DFT results

PBEsol ΔSCF on r2SCAN+rVV10 geometries gives a surface Cu atom (bonded to 2 H and 9 Cu; 0.1 Å above the adsorbate-free surface's top heavy atom; one of 2 alike) beside reacted H2 (split into 2 × H (on Cu)) on bare Cu(111) slab (surface coverage 1.14 nm⁻²) (remark: other products may be lower) an EB(Cu 2p3/2) (EF = 0, calibrated to one experimental line) of 932.77 eV and a Cu 2p3/2 CLS relative to the substrate component of -0.04 eV.